Simulation summary

Crystal; Symmetry; System; Method; Computed lowest direct bandgap [eV]
BeCdZnSe3; Imm2; -3.6% uniaxial strain along [010]; DD-r2SCANH; 2.550